Calculated properties

| crystal | system | method | remark | result |
|---|---|---|---|---|
| scandium–cobalt neutral-atom pair in isolation | lowest-energy state found, with respect to the isolated atoms | scalar-relativistic LDA | not checked against measurements | interaction energy ΔE_int at 0.2 Å 10546.5 eV; interaction energy ΔE_int at 0.25 Å 6471.0 eV; interaction energy ΔE_int at 0.3 Å 4140.6 eV; interaction energy ΔE_int at 0.35 Å 2776.2 eV; interaction energy ΔE_int at 0.4 Å 1949.3 eV; interaction energy ΔE_int at 0.45 Å 1420.8 eV |
| copper–barium neutral-atom pair in isolation | lowest-energy state found, with respect to the isolated atoms | scalar-relativistic Hartree-Fock | not checked against measurements | interaction energy ΔE_int at 1.3 Å 44.42 eV; interaction energy ΔE_int at 1.4 Å 29.77 eV; interaction energy ΔE_int at 1.5 Å 20.24 eV; interaction energy ΔE_int at 1.6 Å 14.01 eV; interaction energy ΔE_int at 1.8 Å 7.182 eV; interaction energy ΔE_int at 2 Å 4.051 eV |
| nickel–tungsten neutral-atom pair in isolation | lowest-energy state found, with respect to the isolated atoms | scalar-relativistic PBE0 | not checked against measurements; lacks spin-orbit coupling, which matters here | interaction energy ΔE_int at 1 Å 135.3 eV; interaction energy ΔE_int at 1.1 Å 80.41 eV; interaction energy ΔE_int at 1.2 Å 47.69 eV; interaction energy ΔE_int at 1.3 Å 28.11 eV; interaction energy ΔE_int at 1.4 Å 16.34 eV; interaction energy ΔE_int at 1.5 Å 9.167 eV |
| neon–chromium neutral-atom pair in isolation | lowest-energy state found, with respect to the isolated atoms | scalar-relativistic PBE0 | not checked against measurements | interaction energy ΔE_int at 0.9 Å 70.97 eV; interaction energy ΔE_int at 1 Å 47.43 eV; interaction energy ΔE_int at 1.1 Å 30.37 eV; interaction energy ΔE_int at 1.2 Å 19.25 eV; interaction energy ΔE_int at 1.3 Å 12.22 eV; interaction energy ΔE_int at 1.4 Å 7.890 eV |
| an isolated pair of neutral Li and Al atoms | lowest electronic state found, relative to the separate atoms | scalar-relativistic ωB97M-V | not checked against measurements | interaction energy ΔE_int at 0.25 Å 641.9 eV; interaction energy ΔE_int at 0.3 Å 457.8 eV; interaction energy ΔE_int at 0.35 Å 342.8 eV; interaction energy ΔE_int at 0.4 Å 260.2 eV; interaction energy ΔE_int at 0.45 Å 197.6 eV; interaction energy ΔE_int at 0.5 Å 150.5 eV |
| zinc–lanthanum neutral-atom pair in isolation | lowest-energy state found, with respect to the isolated atoms | scalar-relativistic ωB97M-V | not checked against measurements | interaction energy ΔE_int at 0.7 Å 771.3 eV; interaction energy ΔE_int at 0.8 Å 458.9 eV; interaction energy ΔE_int at 0.9 Å 276.2 eV; interaction energy ΔE_int at 1 Å 171.8 eV; interaction energy ΔE_int at 1.1 Å 111.0 eV; interaction energy ΔE_int at 1.2 Å 73.76 eV |
| an isolated pair of neutral Kr and Xe atoms | lowest electronic state found, relative to the separate atoms | scalar-relativistic CCSD(T) | the same calculation in r2SCAN missed its lab check on noble gases' repulsion below 80 eV | interaction energy ΔE_int at 3 Å 0.599 eV; interaction energy ΔE_int at 3.25 Å 0.245 eV; interaction energy ΔE_int at 3.5 Å 0.087 eV; interaction energy ΔE_int at 3.75 Å 0.020 eV |
| selenium–iridium neutral-atom pair in isolation | lowest-energy state found, with respect to the isolated atoms | scalar-relativistic LDA | not checked against measurements; lacks spin-orbit coupling, which matters here | interaction energy ΔE_int at 1.1 Å 123.9 eV; interaction energy ΔE_int at 1.2 Å 74.68 eV; interaction energy ΔE_int at 1.3 Å 43.96 eV; interaction energy ΔE_int at 1.4 Å 24.59 eV; interaction energy ΔE_int at 1.5 Å 12.34 eV; interaction energy ΔE_int at 1.6 Å 4.631 eV |
| an isolated pair of neutral Ga and Cs atoms | lowest electronic state found, relative to the separate atoms | scalar-relativistic ωB97M-V | not checked against measurements | interaction energy ΔE_int at 2.2 Å 2.412 eV; interaction energy ΔE_int at 2.4 Å 0.940 eV; interaction energy ΔE_int at 2.6 Å 0.147 eV; interaction energy ΔE_int at 2.8 Å -0.249 eV |
| an isolated pair of neutral Ar and Zr atoms | lowest electronic state found, relative to the separate atoms | scalar-relativistic MP2 | not checked against measurements | interaction energy ΔE_int at 2.4 Å 0.807 eV; interaction energy ΔE_int at 2.6 Å 0.478 eV; interaction energy ΔE_int at 2.8 Å 0.327 eV; interaction energy ΔE_int at 3 Å 0.241 eV |
| an isolated pair of neutral N and Ru atoms | lowest electronic state found, relative to the separate atoms | scalar-relativistic Hartree-Fock | not checked against measurements | interaction energy ΔE_int at 1 Å 31.06 eV; interaction energy ΔE_int at 1.1 Å 16.41 eV; interaction energy ΔE_int at 1.2 Å 8.372 eV; interaction energy ΔE_int at 1.3 Å 4.171 eV; interaction energy ΔE_int at 1.4 Å 2.300 eV |
| technetium–hafnium neutral-atom pair in isolation | lowest-energy state found, with respect to the isolated atoms | scalar-relativistic MP2 | not checked against measurements; lacks spin-orbit coupling, which matters here; less sure, as one determinant describes the pair poorly | interaction energy ΔE_int at 2 Å -3.790 eV |
| an isolated pair of neutral Nb and Ir atoms | lowest electronic state found, relative to the separate atoms | scalar-relativistic LDA | not checked against measurements; lacks spin-orbit coupling, which matters here | interaction energy ΔE_int at 1.1 Å 134.3 eV; interaction energy ΔE_int at 1.2 Å 78.95 eV; interaction energy ΔE_int at 1.3 Å 44.64 eV; interaction energy ΔE_int at 1.4 Å 23.13 eV; interaction energy ΔE_int at 1.5 Å 9.865 eV; interaction energy ΔE_int at 1.6 Å 1.790 eV |
| tellurium–iridium neutral-atom pair in isolation | lowest-energy state found, with respect to the isolated atoms | scalar-relativistic LDA | not checked against measurements; lacks spin-orbit coupling, which matters here | interaction energy ΔE_int at 2 Å -3.070 eV; interaction energy ΔE_int at 2.2 Å -4.789 eV |
| neon–vanadium neutral-atom pair in isolation | lowest-energy state found, with respect to the isolated atoms | scalar-relativistic ωB97M-V | not checked against measurements | interaction energy ΔE_int at 0.125 Å 11305.1 eV; interaction energy ΔE_int at 0.15 Å 8221.3 eV; interaction energy ΔE_int at 0.2 Å 4708.2 eV; interaction energy ΔE_int at 0.25 Å 2932.6 eV; interaction energy ΔE_int at 0.3 Å 1963.8 eV; interaction energy ΔE_int at 0.35 Å 1390.0 eV |
| gallium–rhenium neutral-atom pair in isolation | lowest-energy state found, with respect to the isolated atoms | scalar-relativistic ωB97M-V | not checked against measurements; lacks spin-orbit coupling, which matters here | interaction energy ΔE_int at 1.6 Å 11.69 eV; interaction energy ΔE_int at 1.8 Å 3.965 eV; interaction energy ΔE_int at 2 Å 0.854 eV; interaction energy ΔE_int at 2.2 Å -0.305 eV |
| an isolated pair of neutral Os and Au atoms | lowest electronic state found, relative to the separate atoms | scalar-relativistic CCSD(T) | not checked against measurements; lacks spin-orbit coupling, which matters here; less sure, as one determinant describes the pair poorly | interaction energy ΔE_int at 2 Å 1.573 eV |
| rubidium–osmium neutral-atom pair in isolation | lowest-energy state found, with respect to the isolated atoms | scalar-relativistic Hartree-Fock | not checked against measurements | interaction energy ΔE_int at 0.8 Å 601.3 eV; interaction energy ΔE_int at 0.9 Å 372.9 eV; interaction energy ΔE_int at 1 Å 235.3 eV |
| titanium–bismuth neutral-atom pair in isolation | lowest-energy state found, with respect to the isolated atoms | scalar-relativistic MP2 | not checked against measurements | interaction energy ΔE_int at 0.45 Å 3326.7 eV; interaction energy ΔE_int at 0.5 Å 2430.3 eV; interaction energy ΔE_int at 0.6 Å 1359.1 eV; interaction energy ΔE_int at 0.7 Å 784.8 eV; interaction energy ΔE_int at 0.8 Å 476.3 eV; interaction energy ΔE_int at 0.9 Å 303.2 eV |
| tellurium–lanthanum neutral-atom pair in isolation | lowest-energy state found, with respect to the isolated atoms | scalar-relativistic MP2 | not checked against measurements | interaction energy ΔE_int at 0.4 Å 7249.8 eV; interaction energy ΔE_int at 0.45 Å 5185.4 eV; interaction energy ΔE_int at 0.5 Å 3785.8 eV; interaction energy ΔE_int at 0.6 Å 2072.6 eV; interaction energy ΔE_int at 0.7 Å 1249.6 eV; interaction energy ΔE_int at 0.8 Å 791.5 eV |
| hydrogen–zinc neutral-atom pair in isolation | lowest-energy state found, with respect to the isolated atoms | scalar-relativistic ωB97M-V | not checked against measurements | interaction energy ΔE_int at 1.2 Å 0.425 eV; interaction energy ΔE_int at 1.3 Å -0.351 eV; interaction energy ΔE_int at 1.4 Å -0.773 eV |
| oxygen–zirconium neutral-atom pair in isolation | lowest-energy state found, with respect to the isolated atoms | scalar-relativistic LDA | not checked against measurements | interaction energy ΔE_int at 0.15 Å 10522.7 eV; interaction energy ΔE_int at 0.2 Å 6177.0 eV; interaction energy ΔE_int at 0.25 Å 3920.9 eV; interaction energy ΔE_int at 0.3 Å 2574.4 eV; interaction energy ΔE_int at 0.35 Å 1749.1 eV; interaction energy ΔE_int at 0.4 Å 1229.4 eV |
| vanadium–rhodium neutral-atom pair in isolation | lowest-energy state found, with respect to the isolated atoms | scalar-relativistic PBE0 | not checked against measurements | interaction energy ΔE_int at 0.25 Å 10575.1 eV; interaction energy ΔE_int at 0.3 Å 6935.0 eV; interaction energy ΔE_int at 0.35 Å 4641.0 eV; interaction energy ΔE_int at 0.4 Å 3239.6 eV; interaction energy ΔE_int at 0.45 Å 2327.7 eV; interaction energy ΔE_int at 0.5 Å 1711.7 eV |
| an isolated pair of neutral S and Cs atoms | lowest electronic state found, relative to the separate atoms | scalar-relativistic r2SCAN | not checked against measurements | interaction energy ΔE_int at 0.6 Å 928.2 eV; interaction energy ΔE_int at 0.7 Å 561.6 eV; interaction energy ΔE_int at 0.8 Å 360.3 eV; interaction energy ΔE_int at 0.9 Å 244.3 eV; interaction energy ΔE_int at 1 Å 168.5 eV; interaction energy ΔE_int at 1.1 Å 116.4 eV |
| neon–technetium neutral-atom pair in isolation | lowest-energy state found, with respect to the isolated atoms | scalar-relativistic ωB97M-V | not checked against measurements | interaction energy ΔE_int at 1.1 Å 45.48 eV; interaction energy ΔE_int at 1.2 Å 30.14 eV; interaction energy ΔE_int at 1.3 Å 19.60 eV; interaction energy ΔE_int at 1.4 Å 12.85 eV; interaction energy ΔE_int at 1.5 Å 8.576 eV; interaction energy ΔE_int at 1.6 Å 5.861 eV |
| strontium–mercury neutral-atom pair in isolation | lowest-energy state found, with respect to the isolated atoms | scalar-relativistic PBE0 | not checked against measurements | interaction energy ΔE_int at 1.4 Å 51.32 eV; interaction energy ΔE_int at 1.5 Å 35.64 eV; interaction energy ΔE_int at 1.6 Å 25.19 eV; interaction energy ΔE_int at 1.8 Å 13.18 eV; interaction energy ΔE_int at 2 Å 7.121 eV; interaction energy ΔE_int at 2.2 Å 3.992 eV |
| neon–thallium neutral-atom pair in isolation | lowest-energy state found, with respect to the isolated atoms | scalar-relativistic Hartree-Fock | not checked against measurements; lacks spin-orbit coupling, which matters here | interaction energy ΔE_int at 1.5 Å 12.90 eV; interaction energy ΔE_int at 1.6 Å 8.680 eV; interaction energy ΔE_int at 1.8 Å 4.094 eV; interaction energy ΔE_int at 2 Å 2.025 eV; interaction energy ΔE_int at 2.2 Å 1.037 eV; interaction energy ΔE_int at 2.4 Å 0.542 eV |
| an isolated pair of neutral Os atoms | lowest electronic state found, relative to the separate atoms | scalar-relativistic r2SCAN | not checked against measurements | interaction energy ΔE_int at 1 Å 291.0 eV |
| an isolated pair of neutral Mn and Pt atoms | lowest electronic state found, relative to the separate atoms | scalar-relativistic r2SCAN | not checked against measurements | interaction energy ΔE_int at 0.7 Å 725.5 eV; interaction energy ΔE_int at 0.8 Å 411.5 eV; interaction energy ΔE_int at 0.9 Å 241.6 eV |
| an isolated pair of neutral Br and Pb atoms | lowest electronic state found, relative to the separate atoms | scalar-relativistic ωB97M-V | not checked against measurements; lacks spin-orbit coupling, which matters here | interaction energy ΔE_int at 1.8 Å 6.827 eV; interaction energy ΔE_int at 2 Å 0.725 eV; interaction energy ΔE_int at 2.2 Å -2.022 eV; interaction energy ΔE_int at 2.4 Å -3.096 eV |
| fluorine–cadmium neutral-atom pair in isolation | lowest-energy state found, with respect to the isolated atoms | scalar-relativistic Hartree-Fock | not checked against measurements | interaction energy ΔE_int at 1.1 Å 43.75 eV; interaction energy ΔE_int at 1.2 Å 26.58 eV; interaction energy ΔE_int at 1.3 Å 15.39 eV; interaction energy ΔE_int at 1.4 Å 8.257 eV; interaction energy ΔE_int at 1.5 Å 3.824 eV; interaction energy ΔE_int at 1.6 Å 1.159 eV |
| an isolated pair of neutral Se and Rb atoms | lowest electronic state found, relative to the separate atoms | scalar-relativistic MP2 | not checked against measurements | interaction energy ΔE_int at 2.4 Å -1.272 eV |